With r²SCAN, we obtain for an Ir1 Zr1(101) slab in Cmcm a specific surface energy of 1.87 J/m^2.
Calculations on the (100) surface of MgBe8Cd7Si16As32 in I-4 with r²SCAN yield a specific surface energy of 0.75 J/m^2.
Calculations on an As8 B15 Ga1 P8(203̄) slab in C2 with r²SCAN yield a specific surface energy of 1.60 J/m^2.
Calculations on a B2 Mn1 Mo2(201) slab in P4/mbm with r²SCAN yield a specific surface energy of 3.01 J/m^2.
With r²SCAN, we obtain for a Ba2 N5 W2(001) slab in C2/m a specific surface energy of 0.55 J/m^2.
With r2SCAN+rVV10, we obtain for an Al7 Pd4 Y3(001) slab in C2/m a specific surface energy of 1.58 J/m^2.
With r²SCAN, we obtain for the (11-21) surface of NbReSi in P-62m a specific surface energy of 2.15 J/m^2.
With r²SCAN, we obtain for an In(100) slab in I4/mmm a specific surface energy of 0.38 J/m^2. In experiments on In (I4/mmm), the mean surface energy is 0.674 J/m² (high temperature, near melting point).
With r²SCAN, we obtain for an As1 In1 Te1 Zn1(011̄8) slab in R3m a specific surface energy of 0.45 J/m^2.
Calculations on a rock salt SnAs(210) slab with r2SCAN+rVV10 yield a specific surface energy of 0.70 J/m^2.
With vdW-DF3-opt2, we obtain for an As2 Te4 Zr5(0001) slab in R3̄m a specific surface energy of 0.20 J/m^2.
With r2SCAN+rVV10, we obtain for a Ga15 Ge4 Mo1 Sb8 Te4(100) slab in P1 (remark: may be polar) a specific surface energy of 0.71 J/m^2.
Calculations on a Ga1 Ge1 Hf1(010) slab in Cmcm with r²SCAN yield a specific surface energy of 1.18 J/m^2.
Calculations on the (20-21) surface of AuInO2 in P63/mmc with r²SCAN (remark: may be polar) yield a specific surface energy of 1.06 J/m^2.
Calculations on a Ca3 Mo1 O6(0001) slab in R3 with r2SCAN+rVV10 yield a specific surface energy of 1.11 J/m^2.
Calculations on the (171) surface of Hf2CuGe4 in Cmcm with r²SCAN yield a specific surface energy of 1.42 J/m^2.